1. alpha′-Ag3In (space group Pm-3m): DFT (PBEsol) (remark: not checked against measurements) ballistic conductance per area (across the (001) plane) 0.805 ×10¹⁵ S/m², ballistic conductance per area (across the (110) plane) 0.854 ×10¹⁵ S/m², ballistic conductance per area (across the (111) plane) 0.835 ×10¹⁵ S/m², ballistic conductance per area (mean over all planes) 0.833 ×10¹⁵ S/m²
2. TiP2 (titanium diphosphide) (space group Pnma), r2SCAN-relaxed structure, b < a < c: DFT (PBEsol) ballistic conductance per area (across the (001) plane) 0.142 ×10¹⁵ S/m², ballistic conductance per area (across the (100) plane) 0.231 ×10¹⁵ S/m², ballistic conductance per area (across the (010) plane) 0.225 ×10¹⁵ S/m², ballistic conductance per area (across the (110) plane) 0.234 ×10¹⁵ S/m², ballistic conductance per area (across the (101) plane) 0.211 ×10¹⁵ S/m², ballistic conductance per area (across the (011) plane) 0.216 ×10¹⁵ S/m²